1. fifth intermediate in the aqueous cleavage of the Si-N bond of SiF3-NHSiH3 (a cluster model of silicon nitride) by NH2OH (by its O), 3 further explicit waters, etchant at 1 mol/L, associative path; at this point: adduct: B3LYP-D4/C-PCM d(Si–N) for the bond to the leaving group 1.985 Å
2. gas-phase dissociation SeMe(CF3) → SeMe + CF3: PBE0-D3(BJ)//ωB97X-D3(BJ) (remark: not checked against measurements) BDE at 0 K 2.65 eV
3. single Ti adatom on hydroxylated α-Al2O3(0001), with 15.3 bridging OH per nm², adsorbate–surface reactions permitted: rev-vdW-DF2 (remark: the same calculation in r2SCAN+rVV10 missed its lab check; it reacts with the surface, and a lower structure may well be missing) binding energy relative to the free atom (positive = bound) 1.46 eV
4. wurtzite-structure AlN containing 4.17 at.% strontium and 4.17 at.% tin relative to total cations, unstressed, disorder represented by a single Al44Sr2Sn2N48 quasirandom cell: r2SCAN+rVV10 calculated density 3.616 g/cm³, effective polar optical phonon frequency in the plane normal to c 638 cm-1, effective polar optical phonon frequency parallel to the c axis 547 cm-1
5. Rh(acac)2(ads) on Rh(111), acac: acetylacetonate: optB88-vdW//rev-vdW-DF2 (remark: the same calculation in rev-vdW-DF2 missed its lab check) formation energy taking Rh(s), CH4(g), H2O(g) and H2(g) as the reference states 8.48 eV
6. gaseous Si2H6, name: disilane: ωB97M-V//ωB97X-D3(BJ) vertical ionisation energy (VIE) 10.63 eV, IP_ad 9.58 eV
7. Si nitride Si-N scission by HF (Si(NH2)(OH)2-N(SiH3)2 cluster, aqueous phase), plus 3 explicit H2O, etchant conc. 1 M, proceeding associatively: B3LYP-D4/C-PCM (remark: this method missed its lab check; probably overstates the barrier, as another protonated group would leave first; a lower path may exist; ωB97M-V's Si-N barriers are far below those from measured etch rates) Gibbs free energy rise ΔG (25 °C, between the two barrier-defining points of ωB97M-V) 70.1 kJ/mol
8. isolated system of one neutral molybdenum atom and one neutral tungsten atom, putative electronic ground state: scalar-relativistic r2SCAN gap from the lowest to the next electron configuration found with the atoms 0.4 Å apart 0.29 eV, gap from the lowest to the next electron configuration found with the atoms 0.45 Å apart 0.22 eV, gap from the lowest to the next electron configuration found with the atoms 0.5 Å apart 0.37 eV, gap from the lowest to the next electron configuration found with the atoms 0.6 Å apart 0.13 eV, gap from the lowest to the next electron configuration found with the atoms 0.7 Å apart 0.07 eV, gap from the lowest to the next electron configuration found with the atoms 0.8 Å apart 0.27 eV
9. CF3C(O)CCO(a) → CC(CF3)O(a) + CO(a) on the iridium (211) surface: rev-vdW-DF2 carbon–carbon distance in the transition structure (bond being broken) 1.97 Å, ν_imag of the transition state (magnitude, slab frozen) 471 cm-1, q_ads(TS), net Bader charge -0.76 e, ZPE difference between transition state and initial state -0.08 eV
10. amorphous In-Ga-Zn oxide (In:Ga:Zn = 1:3:2), O atom (bonded to 2 Ga and 1 Zn; 3.86 Å from the defect) at interstitial H (charge +1; as a hydroxyl; nearest metals Ga at 2.4 Å, Zn at 2.5 Å, Ga at 2.9 Å, In at 3.0 Å and In at 3.0 Å): HSE06 on r2SCAN geometries (remark: such values missed their lab check; a learned potential made the glass; the sign means little, as η is near 1) ¹⁷O quadrupolar coupling constant C_Q 5.42 MHz
11. rutile TiO2 with 1 Ga for Ti and 1 Sb for Ti in 8 formula units, lowest arrangement found, stress-free, space group Imm2, the ideal rutile cell's axes a ≤ b, single domain at 0 K and fixed strain: PBEsol (remark: the same calculation in r2SCAN+rVV10 missed its lab check; a very soft mode makes the permittivity uncertain along one axis; the cell is polar, so this may be a frozen ferroelectric's response; undoped rutile TiO2 comes out much too soft) static relative permittivity ε_r (lowest principal value) 182, middle eigenvalue of ε_static 227, highest principal value of the static permittivity tensor 228
12. substitutional point defect Ti_N in an unsupported h-BN monolayer: r2SCAN+rVV10 (remark: the same atoms are lower as another defect; such values missed their lab check) transition level ε(2+/+) measured from the VBM -1.12 eV, vacuum-referenced (+2/+1) charge transition level -7.16 eV, transition level ε(+/0) measured from the VBM 1.33 eV, vacuum-referenced (+1/0) charge transition level -4.71 eV, transition level ε(0/−) measured from the VBM 3.82 eV, vacuum-referenced (0/-1) charge transition level -2.22 eV
13. cubic MgO [Fm-3m], pair made of H in an interstitial position and B at the Mg position (H_i–B_Mg), charge state +2: r2SCAN O Bader charge (mean of 2 atoms, 1.7 Å from defect centre) -1.66 e, atoms-in-molecules (AIM) charge of one oxygen atom 1.9 Å from the defect's center -1.52 e, atoms-in-molecules (AIM) charge of one oxygen atom 2.0 Å from the defect's center -1.66 e, O Bader charge (mean of 2 atoms, 2.3 Å from defect centre) -1.63 e, Mg Bader charge (mean of 2 atoms, 2.8 Å from defect centre) 1.67 e, Mg Bader charge (mean of 3 atoms, 3.0 Å from defect centre) 1.67 e
14. PH* dissociation to H* and P* on the Co/Si-terminated CoSi(100) surface: rev-vdW-DF2 (remark: not checked against measurements) reaction energy with each species adsorbed separately -0.08 eV
15. one Mg atom on free-standing monolayer 1H-WSe2 with two Se vacancies, one in each face and as close as they can be, where it lands, in a periodic sheet of 79 atoms: r2SCAN+rVV10 E_HOMO vs. vacuum level on the side with the atom -4.46 eV, lowest unoccupied eigenvalue aligned to the electrostatic vacuum potential on the atom's side -3.72 eV
16. isolated system of one neutral tungsten atom and one neutral lead atom, energies in the center-of-mass system, classical scattering by the repulsive branch of the lowest state identified: scalar-relativistic PBE0 (remark: not checked against measurements) diffusion cross section at 100 eV 6.01 Å², diffusion cross section at 300 eV 3.92 Å², diffusion cross section at 1000 eV 2.30 Å², diffusion cross section at 3000 eV 1.34 Å²
17. low-density non-crystalline InGaZnO4 (mass density 4.75 g/cm³), H atom (neighbours Ga at 1.73 Å (which has 3 O), Ga at 1.75 Å (3 O); nearest O at 2.62 and 2.65 Å) at an O vacancy holding one H (charge +1; as H on metal; the missing O was bonded to 2 Ga and 1 Zn; nearest metals Ga at 1.7 Å, Ga at 1.9 Å, Zn at 2.3 Å, Ga at 3.6 Å and In at 3.8 Å): r2SCAN (remark: such values missed their lab check, which had only other elements; a learned potential made the glass) ²H NMR quadrupolar coupling parameter C_Q 0.055 MHz, EFG tensor asymmetry 0.53
18. clean Cu(111), ordered monolayer of the amine C4H11N (R-NH2 → RNH2*, R = butyl), molecular coverage 4.55 nm⁻², 1 per periodic cell: rev-vdW-DF2 (remark: this kind of calculation missed its lab check; such changes were mostly too negative) coating-induced work function change -2.80 eV
19. Ge-terminated Si(001)-(2×1), clean apart from the reaction site, with Ge as the top atomic layer, reaction Cl* + H* → HCl(g) (recombinative desorption) at the two atoms of one dimer (Ge-Cl and Ge-H), 2.36 nm² surface cell: RPBE//r2SCAN+rVV10 (remark: not checked against measurements) overall reaction energy, products separated 1.31 eV, reaction energy ΔE before by-product desorption, products adsorbed 1.34 eV, product desorption energy -0.02 eV
20. reactant complex of the gas-phase reaction Si(CH3)3(N(CH3)2) + Si(OH)(CH3)(OSiH3)2 → Si(CH3)(OSiH3)2(OSi(CH3)3) + HN(CH3)2, singlet; second reactant: a molecular model of a silanol beside a methyl; surface modeled: a low-k organosilicate: ωB97X-D3(BJ) distance between the Si and N atoms whose bond is broken in the reaction 1.76 Å, Si-N Mayer bond order (bond broken by the reaction) 0.92, distance between the H and O atoms whose bond is broken in the reaction 1.00 Å, H-O Mayer bond order (bond broken by the reaction) 0.84, silicon–oxygen distance for the bond that the reaction forms 3.79 Å, Mayer bond order of the Si–O bond formed in the reaction 0.00
21. gas-phase reaction Ge(nPr)4 → Ge(nPr)3 + nPr: a collision-limit estimate on ωB97M(2)//PBE0-D3(BJ) (remark: not checked against measurements) log10 of the upper-bound first-order rate constant (s⁻¹) in the high-pressure limit at 200 °C -15.2, log10 of the upper-bound first-order rate constant (s⁻¹) in the high-pressure limit at 300 °C -8.7, log10 of the upper-bound first-order rate constant (s⁻¹) in the high-pressure limit at 400 °C -4.2
22. the reaction SiHI* → SiH* + I* on Ru/Si-terminated CsCl-type RuSi(110): harmonic transition-state theory on rev-vdW-DF2 (remark: this method missed its lab check on barriers; the saddle is mainly another motion than the bond's breaking) log₁₀ of the forward rate constant k_f (s⁻¹) at 200 °C 11.8, log₁₀ of the forward rate constant k_f (s⁻¹) at 300 °C 11.9, log₁₀ of the forward rate constant k_f (s⁻¹) at 400 °C 11.9, log10(k_rev/s⁻¹) at 300 °C, per site at unit coverages 9.4
23. free-standing (111) slab of monoclinic (P21/c) ZrO2 with 5 cation layers, 1 O per face in a 49 Å² surface unit cell, each replaced with 2 F: r2SCAN+rVV10 (remark: not checked against measurements) average bond length in cation layer 1 from the surface (averaged over both surfaces) 2.115 Å, average bond length in cation layer 2 from the surface (averaged over both surfaces) 2.143 Å, average bond length in cation layer 3 from the surface (averaged over both surfaces) 2.143 Å
24. wurtzite GaN with Sc on 33.3% of the cation sites, stress-free, one quasi-random Ga32Sc16N48 cell: r2SCAN+rVV10 effective number of nearest neighbors of Ga 4.0, average bond length of Ga 1.960 Å, effective number of nearest neighbors of Sc 4.0, average bond length of Sc 2.076 Å, effective number of nearest neighbors of N 3.9, average bond length of N 1.991 Å